NiCu$_2$In intermetallic (P4/mmm), cell parameters taken from NiCu$_2$Al / TM / electronic DOS in a window of about ±0.2 eV centered on the Fermi energy: 0.425 states/eV per atom / mean Fermi velocity ⟨v$_F$⟩: 6.471 10⁵ m/s / highest spin magnetic moment among all atomic sites: 0.000 μB
Mo$_3$Cr$_5$ intermetallic (P4/mmm) / LDA (remark: doubtful) / electronic DOS in a window of about ±0.2 eV centered on the Fermi energy: 0.718 states/eV per atom
scandium aluminum nitride (Sc$_2$AlN) (P6$_3$/mmc) / WC / electronic DOS in a window of about ±0.2 eV centered on the Fermi energy: 0.571 states/eV per atom
Ni$_2$CuAl intermetallic (I4/mmm), under biaxial strain of -1% in the (001) plane / LDA / electronic DOS in a window of about ±0.2 eV centered on the Fermi energy: 0.341 states/eV per atom / mean Fermi velocity ⟨v$_F$⟩: 6.548 10⁵ m/s / strain energy per atom: 1.195 meV/atom / ⟨σ$_∥$⟩ (tension positive): -1.508 GPa
SrPtZn2 (R3m) / r2SCAN+SOC / electronic DOS in a window of about ±0.2 eV centered on the Fermi energy: 0.446 states/eV per atom / mean Fermi velocity ⟨v$_F$⟩: 6.128 10⁵ m/s
lanthanum aluminum boride (LaAl$_2$B$_2$) (P$\bar{3}$m1), cell parameters taken from LaAl$_2$C$_2$ / vdW-DF-cx / electronic DOS in a window of about ±0.2 eV centered on the Fermi energy: 0.410 states/eV per atom
CoNi$_2$Ga intermetallic (P4/mmm), uniaxial strain ε = -1% along [001] / rVV10 / electronic DOS in a window of about ±0.2 eV centered on the Fermi energy: 1.139 states/eV per atom / mean Fermi velocity ⟨v$_F$⟩: 1.933 10⁵ m/s / spin polarization ratio near the Fermi energy: -75.11 % / highest spin magnetic moment among all atomic sites: 1.295 μB / strain energy per atom: 0.463 meV/atom / uniaxial stress (+ tensile, − compressive): -1.189 GPa
CaMgBi intermetallic (I4/mmm) / LDA (VWN) / electronic DOS in a window of about ±0.2 eV centered on the Fermi energy: 0.247 states/eV per atom